First-principles data

| compound | case | method | remark | log10 θ_mol,eq (fractional, non-reactive) at 250 °C |
|---|---|---|---|---|
| bare Ru(0001) | (1-ethyl-1,4-cyclohexadiene)(ethylbenzene)ruthenium adsorbed on a full inhibitor layer of butanal (bound by butanal → C4H7O* + ½ H2; 3.8 per nm²), less one molecule per cell,, 1.57 nm² cell, gas at 10 Pa | transition-state theory on r2SCAN+rVV10 | not checked against measurements; with estimated vibrations | -6.7 |
| amorphous Al2O3 with 7.2 OH per nm² | H2O adsorbed on a full inhibitor layer of (dimethylamino)trimethylsilane (bound by SiMe3(NMe2) + H* → SiC3H9* + C2H7N; 2.7 per nm²), 1.11 nm² cell, gas at 10 Pa | transition-state theory on ωB97M-V//r2SCAN+rVV10 | r2SCAN+rVV10 missed its lab check on layers' densities and losses; one patch of a glass that a learned potential made; the slab has a lower form | -4.4 |